Simulation summary

According to r2SCAN with HSE06's shift, a-GeSiTeSe (atomic ratio Ge:Si:Te:Se = 43:8:25:24) (remark: a learned potential made the glass) has an index of refraction at 1550 nm of 3.863. According to r2SCAN with HSE06's shift, a-Hf–Nb–O (17.7 at.% Hf, 13.4 at.% Nb and 68.9 at.% O) (remark: a learned potential made the glass) has a computed optical gap E_opt from Tauc extrapolation of 4.29 eV and an index of refraction at 633 nm of 2.150. At the r2SCAN+rVV10 level, amorphous Sb9Se75S16 (remark: a learned potential made the glass) shows a material density of 4.099 g/cm3, a modulus of elasticity of 12.4 GPa, a mean bond length ⟨d⟩ of 2.388 angstrom and a ΔE_f of 0.0493 eV per atom. According to r2SCAN+rVV10, amorphous La50Ta26Nb24 oxide (remark: a learned potential made the glass) has a material density of 6.456 g/cm3, a modulus of elasticity of 81.2 GPa, an avg. CN of cations of 6.62, a mean bond length ⟨d⟩ of 2.273 angstrom and a ΔE_f of -3.41 eV per atom. According to r2SCAN, a-Zn–Ga–W–O (34.5 at.% Zn, 5.3 at.% Ga, 4.4 at.% W and 55.8 at.% O) (remark: a learned potential made the glass) has a static dielectric constant of 14.7. At the r2SCAN with HSE06's shift level, a-Si–Al–O–N (31.4 at.% Si, 7.8 at.% Al, 33.4 at.% O and 27.4 at.% N) (remark: a learned potential made the glass) shows a computed optical gap E_opt from Tauc extrapolation of 5.32 eV and an index of refraction at 633 nm of 1.762. According to r2SCAN with HSE06's shift, a-Si–B–O–N (32.5 at.% Si, 3.6 at.% B, 51.1 at.% O and 12.8 at.% N) (remark: a learned potential made the glass) has a computed optical gap E_opt from Tauc extrapolation of 5.63 eV and an index of refraction at 633 nm of 1.534. According to r2SCAN, a-CoFeB (atomic ratio Co:Fe:B = 51:29:20) (remark: a learned potential made the glass) has a material density of 7.962 g/cm3, a mean coordination number (MCN) of 12.3, a mean bond length ⟨d⟩ of 2.432 angstrom and a ΔE_f of 0.0125 eV per atom. At the r2SCAN level, a-GeSeS (atomic ratio Ge:Se:S = 13:37:50) (remark: a learned potential made the glass) shows a static dielectric constant of 6.22. According to r2SCAN with HSE06's shift, amorphous H50Si23C15N12 at 2.273 g/cm³ (remark: a learned potential made the glass; this method failed a lab check: refractive index) has an index of refraction at 633 nm of 2.270. At the r2SCAN with HSE06's shift level, amorphous Si65Al35 oxide (remark: a learned potential made the glass) shows a computed optical gap E_opt from Tauc extrapolation of 6.47 eV and an index of refraction at 633 nm of 1.509. According to r2SCAN, amorphous Si52Y38Ca10 oxynitride with 20% N (remark: a learned potential made the glass) has a static dielectric constant of 10.8. At the r2SCAN level, a-Al–Mg–Si–O (22.8 at.% Al, 15.2 at.% Mg, 4.2 at.% Si and 57.8 at.% O) (remark: a learned potential made the glass) shows a computed band gap including tail states of 3.72 eV. According to r2SCAN, a-TaCuHfTi (atomic ratio Ta:Cu:Hf:Ti = 40:26:18:16) (remark: a learned potential made the glass) has a material density of 12.45 g/cm3, a mean coordination number (MCN) of 12.4, a mean bond length ⟨d⟩ of 2.901 angstrom and a ΔE_f of 0.104 eV per atom. According to r2SCAN with HSE06's shift, a-Zr–Bi–Ti–O (19.7 at.% Zr, 11.3 at.% Bi, 4.2 at.% Ti and 64.8 at.% O) (remark: a learned potential made the glass) has a computed optical gap E_opt from Tauc extrapolation of 3.69 eV and an index of refraction at 633 nm of 2.319. At the r2SCAN+rVV10 level, a-Si–B–O–N (40.6 at.% Si, 2.1 at.% B, 2.9 at.% O and 54.4 at.% N) (remark: a learned potential made the glass) shows a material density of 2.985 g/cm3, a modulus of elasticity of 243 GPa, an avg. CN of cations of 3.96, a mean bond length ⟨d⟩ of 1.727 angstrom and a ΔE_f of -1.13 eV per atom. At the r2SCAN level, a-Hf–Ti–O (17.3 at.% Hf, 16 at.% Ti and 66.7 at.% O) (remark: a learned potential made the glass) shows a static dielectric constant of 26.0. At the r2SCAN+rVV10 level, a-Si–B–Mg–O–N (18.9 at.% Si, 10.6 at.% B, 9.8 at.% Mg, 54.5 at.% O and 6.1 at.% N) (remark: a learned potential made the glass) shows a mean bond length ⟨d⟩ of 1.708 angstrom and a ΔE_f of -2.65 eV per atom. According to r2SCAN with HSE06's shift, a-Hf–La–Si–O (26.5 at.% Hf, 6.2 at.% La, 1.7 at.% Si and 65.6 at.% O) (remark: a learned potential made the glass) has a computed optical gap E_opt from Tauc extrapolation of 5.61 eV and an index of refraction at 633 nm of 2.070. At the r2SCAN level, amorphous Ge21Se50Te29 (remark: a learned potential made the glass) shows a static dielectric constant of 11.5. At the r2SCAN with HSE06's shift level, a-Sb₄TeS₅ (remark: a learned potential made the glass; this method failed a lab check: Tauc gap, between like materials) shows a computed optical gap E_opt from Tauc extrapolation of 1.52 eV. According to r2SCAN+rVV10, amorphous Si84Zr16 oxynitride with 80% N (remark: a learned potential made the glass) has a material density of 3.397 g/cm3, a modulus of elasticity of 189 GPa, an avg. CN of cations of 4.23, a mean bond length ⟨d⟩ of 1.809 angstrom and a ΔE_f of -1.50 eV per atom. According to r2SCAN, a-Zr–Te–O (26.7 at.% Zr, 6.7 at.% Te and 66.7 at.% O) (remark: a learned potential made the glass) has a static dielectric constant of 24.4. At the HSE06 level, a-GeAsSbS (atomic ratio Ge:As:Sb:S = 7:19:7:67) (remark: a learned potential made the glass) shows a computed E_g excluding tail states of 2.76 eV. According to a learned potential, amorphous Si45Ta45Ti10 oxynitride with 34% N has a mass density ρ_m of 5.170 g/cm3, an atomic number density ρ_0 of 70.59 atoms/nm³ and a cation coordination number (average) of 4.631. At the r2SCAN+rVV10 level, a-Si–Y–Al–O–N (24.4 at.% Si, 10.2 at.% Y, 3 at.% Al, 49.9 at.% O and 12.5 at.% N) (remark: a learned potential made the glass) shows a material density of 3.410 g/cm3, a modulus of elasticity of 107 GPa, an avg. CN of cations of 4.68, a mean bond length ⟨d⟩ of 1.921 angstrom and a ΔE_f of -2.82 eV per atom. According to r2SCAN+rVV10, a-Si–Zr–O–N (28.9 at.% Si, 8.1 at.% Zr, 40.9 at.% O and 22 at.% N) (remark: a learned potential made the glass) has a material density of 3.259 g/cm3, a modulus of elasticity of 117 GPa, an avg. CN of cations of 4.33, a mean bond length ⟨d⟩ of 1.802 angstrom and a ΔE_f of -2.36 eV per atom. According to r2SCAN, a-Ga–Hf–O (32.1 at.% Ga, 6.6 at.% Hf and 61.3 at.% O) (remark: a learned potential made the glass) has a static dielectric constant of 12.0. At the r2SCAN level, a-WNiBP (atomic ratio W:Ni:B:P = 40:25:10:25) (remark: a learned potential made the glass) shows a material density of 12.24 g/cm3, a mean coordination number (MCN) of 10.7, a mean bond length ⟨d⟩ of 2.586 angstrom and a ΔE_f of -0.0831 eV per atom. At the r2SCAN with HSE06's shift level, a-AsSeS (atomic ratio As:Se:S = 5:90:5) (remark: a learned potential made the glass) shows an index of refraction at 1550 nm of 2.675. At the r2SCAN level, a-Si–Y–O–N (28.2 at.% Si, 12.1 at.% Y, 30.5 at.% O and 29.3 at.% N) (remark: a learned potential made the glass) shows a static dielectric constant of 10.4. At the r2SCAN with HSE06's shift level, a-GaGeSiS (atomic ratio Ga:Ge:Si:S = 20:14:16:50) (remark: a learned potential made the glass; this method failed a lab check: Tauc gap, between like materials) shows a computed optical gap E_opt from Tauc extrapolation of 1.26 eV.